At the r²SCAN+rVV10 level, a short-circuited Mo(110)/Hf0.5Zr0.5O2(001)/Mo(110) capacitor with a polar Pca2_1 film (8 cation planes thick, ordered alloy, bcc Mo strained to fit the film, abrupt single-domain model, polarization counted from cubic fluorite, with 1/6 O removed for each outermost cation at its top interface, polarized away from the top interface, at the interface that the polarization points away from) (remark: not checked against measurements) shows an areal density of contacts from the film's O to the electrode's Mo of 15.1 per nm², a shortest length of contacts from the film's O to the electrode's Mo of 2.09 Å, a mean length of contacts from the film's O to the electrode's Mo of 2.18 Å, an areal density of contacts from the film's Hf to the electrode's Mo of 12.6 per nm², a shortest length of contacts from the film's Hf to the electrode's Mo of 2.81 Å and a mean length of contacts from the film's Hf to the electrode's Mo of 3.39 Å.